Computed values

- Gd-Cu-In compound GdCu2In [Fm-3m]: r2SCAN largest atomic moment 7.08 μB, magnetisation 0.00 T, size of the spin polarisation at Fermi level 0.0 %, lead of parallel spins over the best other order -15 meV per magnetic atom
- NaFeSiF7 [Imma]: r2SCAN largest atomic moment 3.36 μB, magnetisation 0.00 T, lead of parallel spins over the best other order -28 meV per magnetic atom
- strontium calcium chromium oxide (Sr2CaCr2O5) [Immm]: r2SCAN largest atomic moment 2.67 μB, magnetisation 0.00 T, lead of parallel spins over the best other order -338 meV per magnetic atom
- Mn-Ru-Pd-Pt compound Mn2RuPd3Pt6 [P-3m1]: r2SCAN largest atomic moment 4.16 μB, magnetisation 0.87 T, size of the spin polarisation at Fermi level 9 %, lead of parallel spins over the best other order 38 meV per magnetic atom
- GdZnAlGe2 [P3m1]: r2SCAN largest atomic moment 7.05 μB, magnetisation 0.00 T, size of the spin polarisation at Fermi level 0.0 %, lead of parallel spins over the best other order -1 meV per magnetic atom
- FeF4 [P-1]: PBE largest atomic moment 3.76 μB, magnetisation 0.22 T, lead of parallel spins over the best other order -77 meV per magnetic atom
- KCrTe [P4/nmm]: r2SCAN largest atomic moment 4.04 μB, magnetisation 0.00 T, lead of parallel spins over the best other order -283 meV per magnetic atom
- rhombohedral TiF3 [R-3c]: r2SCAN largest atomic moment 0.72 μB, magnetisation 0.21 T, lead of parallel spins over the best other order 2 meV per magnetic atom
- manganese chloride (Mn2Cl5) [C2/c]: r²SCAN+U+rVV10 (remark: the magnetic order is undecided) largest atomic moment 4.14 μB, magnetisation 0.67 T, size of the spin polarisation at Fermi level 100 %, lead of parallel spins over the best other order 4 meV per magnetic atom
- rubidium chromium oxide (RbCr3O8) [P-3]: r²SCAN+U (remark: the magnetic order is undecided) largest atomic moment 2.32 μB, magnetisation 0.19 T, lead of parallel spins over the best other order 0.0 meV per magnetic atom
- Mn2Be3Ge3 [P63/mcm]: r2SCAN largest atomic moment 3.19 μB, magnetisation 0.00 T, size of the spin polarisation at Fermi level 0.0 %, lead of parallel spins over the best other order -111.5 meV per magnetic atom
- rubidium scandium chloride (RbScCl3) [P6_3/mmc]: PBE largest atomic moment 0.12 μB, magnetisation 0.02 T, size of the spin polarisation at Fermi level 63 %, lead of parallel spins over the best other order 2 meV per magnetic atom